Calculated properties

compound & case & method & remark & product-state length of the new Cl-Sc bond [angstrom] \\
\hline
six-coordinated surface site of ScF$_3$(100) & ligand transfer F* + SiCl2(CH3)2 → Cl* + SiFCl(CH3)2, which hands Cl to a top Sc atom (originally bonded to 6 F), in-plane supercell area: 1.62 nm2 & r²SCAN+rVV10 & other bonds change too & 2.51 \\